## monoclinic ZrO2, Nb–Sr defect pair (Nb_Zr–Sr_Zr), charge -1, atom: Sr with 7 O at 2.28 to 2.45 Å, part of the defect
HSE06 ΔSCF on r²SCAN geometries results
remark: such values missed their lab check, which had only other elements
Sr 3d BE shift referenced to the strontium-on-zirconium defect with charge -2: 0.28 eV

## rhombohedral LaAlO3 (R-3c), Mg on Al's site next to Sr on La's site, charge 0, atom: Sr with 12 O at 2.58 to 2.89 Å and 2 Al at 3.24 to 3.25 Å, part of the defect
HSE06 ΔSCF on r²SCAN geometries results
remark: such values missed their lab check, which had only other elements
Sr 3d BE shift referenced to the strontium-on-lanthanum defect with charge -1: 0.44 eV